DFT results

Task: estimate the ωB97X-D3(BJ) result for gaseous PMe2(OiPr)⁺ (doublet, cation of: isopropoxydimethylphosphine).
Answer: distance from central P to ligand C 1.785 Å, P-O internuclear distance 1.558 Å, C–P–C valence angle 113 degrees, smallest C–P–O bond angle 107 degrees and maximum C-P-O angle 113 degrees